beta-Si<sub>3</sub>N<sub>4</sub>, Mn-on-Si substitution, net spin 4 μB at charge -1 and 5 μB at charge -2
functional: HSE
remark: such values missed their lab check
E<sub>rel</sub> (q = -1, from the q = -2 geometry): 0.81 eV
S (q = -1, from the q = -2 geometry): 10
effective phonon energy at charge -1, -1/-2 configuration coordinate: 72 meV
E<sub>rel</sub> (q = -2, from the q = -1 geometry): 0.82 eV
S (q = -2, from the q = -1 geometry): 11
effective phonon energy at charge -2, -1/-2 configuration coordinate: 67 meV

Mn(MeCp)(CO)3 adsorbed on bare Cu(111), coverage 1.14 per nm², intact
functional: r2SCAN+rVV10
distortion energy of the surface on adsorption: 0.01 eV
distortion energy of the adsorbate, E<sub>dist</sub>,ads: 0.01 eV
adsorbate-surface interaction energy relative to the deformed fragments: -0.68 eV
E<sub>ads</sub>,nl (nonlocal dispersion part of the adsorption energy): -0.55 eV

isolated neutral Ca–Cd atom pair, lowest electronic state found
functional: scalar-relativistic r2SCAN
highest occupied molecular orbital (HOMO) energy at r = 0.6 Å: -3.21 eV
highest occupied molecular orbital (HOMO) energy at r = 0.7 Å: -3.61 eV
highest occupied molecular orbital (HOMO) energy at r = 0.8 Å: -3.68 eV
highest occupied molecular orbital (HOMO) energy at r = 0.9 Å: -3.79 eV
highest occupied molecular orbital (HOMO) energy at r = 1 Å: -3.83 eV
highest occupied molecular orbital (HOMO) energy at r = 1.1 Å: -3.77 eV

one Au adatom on freestanding perfect 1H-MoS<sub>2</sub> monolayer with the in-plane lattice expanded by 4% biaxially
functional: r2SCAN+rVV10
remark: this method missed its lab check
E<sub>sheet</sub> + E<sub>free</sub> atom − E<sub>sheet</sub>+atom at the most stable site: 1.07 eV
transition-state energy relative to the isolated atom, for passage through the sheet: 1.93 eV
formation energy at the most stable site, referenced to bulk Au: 2.74 eV
E<sub>TS</sub> for penetration vs. bulk Au: 5.74 eV

GaAs (F-43m) at 6.25% Ge occupancy of the As site (1.4×10²¹ Ge atoms per cm³), periodic array of neutral dopants, at the undoped r2SCAN lattice, no spin-orbit coupling
functional: LAK on r2SCAN geometries
remark: not checked against measurements
doped-to-undoped band velocity ratio at the Fermi surface, corrected for supercell band folding: 1.03
unfolded-band spectral weight at k<sub>F</sub>: 76 %
Ge contribution to the band at the Fermi level: 13 %
band weight on replaced host atom (undoped, at FS): 4.4 %

a-In–Ga–Zn–O with cation ratio In:Ga:Zn = 3:1:1, In atom (bonded to 6 O; 3.81 Å from the defect) at an O vacancy holding one H (charge -1; as H on metal; the missing O was bonded to 2 In and 2 Zn; nearest metals Ga at 1.6 Å, In at 1.6 Å, Zn at 2.1 Å, Ga at 3.2 Å and Zn at 3.4 Å)
functional: LAK on r2SCAN geometries
remark: such values missed their lab check, which had only other elements; a learned potential made the glass; it may ionize in a larger cell; metals trap two of the electrons, and in HSE06 such forms are almost never as stable as charge +1
¹¹⁵In quadrupole coupling C_Q (eQV_zz/h): 161 MHz

YCl(SH) + Cl⁻ channel of DEA to gaseous YCl<sub>2</sub>(SH)
functional: B2GP-PLYP-D3(BJ)//ωB97X-D3(BJ)
remark: not checked against measurements
thermodynamic energy threshold E<sub>thr</sub> at 0 K: 1.78 eV

aqueous half-reaction [RuOF4(OH)]⁻ + 2 H⁺ + 2 e⁻ ⇌ [RuF4(OH)(H2O)]⁻
functional: ωB97M-V/SMD//B3LYP-D4 with 12 explicit outer waters
remark: the method's mean absolute error on like measurements is 0.19 V; a closed shell was kept, though an open one is lower
standard electrode potential relative to the standard hydrogen electrode (SHE): 1.92 V

Ru(hcp)(0001) / a-TiN, about 5 Å, melt-quenched / Ru(hcp)(0001), the lowest in energy of 3 small samples, listed from the bottom up, close-packed rows parallel
functional: r²SCAN
remark: a learned potential made the glass; the film has reacted with the leads
⟨q<sub>Bader</sub>⟩ of interlayer Ti: 1.75 e
⟨q<sub>Bader</sub>⟩ of interlayer N: -1.55 e

gas-phase reaction ZnCl(dmae) → ZnCl + dmae, dmae: 2-dimethylaminoethoxo
functional: PBE0-D3(BJ)
Zn-L bond length in the reactant (L = leaving ligand, bound through O): 1.821 Å
Zn-L bond length in the reactant (L = leaving ligand, bound through N): 2.155 Å
Wiberg-Mayer bond order to the leaving group (total): 0.53
Σq_Bader over the atoms of the leaving ligand, reactant state: -0.55 e
vertical electronic dissociation energy (unrelaxed fragments): 427 kJ mol⁻¹

the reaction CHCHCHCHCH* → CHCHCH* + C2H2* on Ni/Si-terminated NiSi(111)
functional: harmonic transition-state theory on r2SCAN+rVV10//rev-vdW-DF2
remark: the same calculation in rev-vdW-DF2 missed its lab check on barriers
log10 k<sub>fwd</sub> (s⁻¹) at 200 °C: 3.9
log10 k<sub>fwd</sub> (s⁻¹) at 300 °C: 5.5
log10 k<sub>fwd</sub> (s⁻¹) at 400 °C: 6.7
log10 of the reverse rate constant in s⁻¹ at 300 °C, per site at unit coverages: -1.7

gas-phase dissociative ionization e⁻ + BMe2(OtBu) → BMe(OtBu) + CH3⁺ + 2 e⁻
functional: ωB97M-V//ωB97X-D3(BJ)
remark: not checked against measurements
thermodynamic energy threshold E<sub>thr</sub> at 0 K: 14.06 eV

vapor-phase conversion of ScCl<sub>3</sub> and CH<sub>3</sub> into ScCl<sub>2</sub> and CH<sub>3</sub>Cl by an abstraction mechanism
functional: transition-state theory with Eckart tunneling on ωB97M-V//ωB97X-D3(BJ)
remark: not checked against measurements; in ωB97M-V at 300 °C it's limited by the products' separation, so only an upper bound
log10 of the fraction of collisions leading to reaction at 100 °C (high-pressure limit): -18.8
log10 of the fraction of collisions leading to reaction at 200 °C (high-pressure limit): -15.0
log10 of the fraction of collisions leading to reaction at 300 °C (high-pressure limit): -12.7
log10 of the fraction of collisions leading to reaction at 400 °C (high-pressure limit): -11.1

SiHN(CH<sub>3</sub>)<sub>2</sub> adsorbed on the (110) facet of Mo<sub>3</sub>Si with Si as the terminating layer
functional: r2SCAN+rVV10//rev-vdW-DF2
remark: the same calculation in rev-vdW-DF2 missed its lab check; some starts fell apart, so it may be short-lived
energy of formation from CH<sub>4</sub>(g), NH<sub>3</sub>(g), SiH<sub>4</sub>(g) and H<sub>2</sub>(g): 0.35 eV

NH<sub>2</sub>NH* → NH<sub>2</sub>N* + H* on Rh(211)
functional: rev-vdW-DF2
remark: this method missed its lab check
barrier height from the adsorbed reactant to the transition state: 1.16 eV

intermediate of the gas-phase ligand exchange Rh(acac)3 + BH3 → RhH(acac)2 + BH2OC(CH3)(CHC(CH3)(O)), singlet, with both the old and the new bonds; acac: acetylacetonate
functional: ωB97X-D3(BJ)
entropy difference ΔS vs. free reactants (298 K, 1 bar): -140.6 J/(mol K)
Rh···B separation in the additional bonding contact between the reactants: 2.57 Å
Mayer bond index of the additional Rh–B bond joining the two reactants: 0.25
Hirshfeld charge of the first reactant fragment: 0.21 e